formula; symmetry; functional; calculated dE_g/d ln V [eV]; pressure coefficient of the energy gap (dE_g/dp) [meV per GPa]; calculated direct-gap volume deformation potential aV [eV]
Na3Ni11Co3O28; P1, triclinic; r2SCAN+rVV10; -1.95; 33.0; -2.09
Mg(N3)2; Ama2; r2SCAN; 0.18; -217.2; 0.22
Zr2N2S; P-3m1; r2SCAN+rVV10; -0.32; 1.9; -0.76
TlHg2SbTe4; R-3m, rhombohedral; r2SCAN+rVV10; -0.45; 11.8; -1.48
La4BiO4Br; Cmmm, orthorhombic; r2SCAN; -1.46; 22.6; -2.00
LiCuO; I4/mmm; r2SCAN+rVV10; 2.05; -25.3; 1.31
CsYMgTe2Se; Cmcm; r2SCAN; 2.19; -109.4; 1.44